Within rev-vdW-DF2//r²SCAN+rVV10, the removal of one surface atom as SiCl4(g) on initially bare Si(111)-(2×2) adatom–rest-atom surface after adsorption of 7.8 HCl per nm² (1.53 nm² slab cell) (remark: not checked against measurements; a rebuilt layer, which a real surface needn't reach; an upper bound) is found to have a removal energy (at the easiest site found, with any ligands taken from the surface) of 1.39 eV.

The removal of one surface atom as GeH4(g) on Ge(111) with a full top-site H termination (one H per top Ge atom) after adsorbing 9.6 H per nm² (1.25 nm² slab cell) was studied in r²SCAN+rVV10 (remark: not checked against measurements; a rebuilt layer, which a real surface needn't reach; an upper bound), where its removal energy (at the easiest site found, with any ligands taken from the surface) equals 1.36 eV.

The removal of one surface atom as CF4(g) on 4H-SiC(000$\bar{1}$) surface with every top-layer C capped by one H, after 12.2 H per nm² are exchanged for F (0.98 nm² slab cell) was studied in HSE06//r²SCAN+rVV10 (remark: not checked against measurements; a rebuilt layer, which a real surface needn't reach; an upper bound; on the hexagonally stacked one of this polytype's two terraces), where its removal energy (at the easiest site found, with any ligands taken from the surface) equals 13.20 eV.